Simulation summary

Task: estimate the ωB97X-D3(BJ) result for gaseous LuOF⁺ (doublet, cation of: fluorooxolutetium).
Answer: r(Lu-O) 1.976 Å, r(Lu-F) 1.879 Å and F–Lu–O angle 109 deg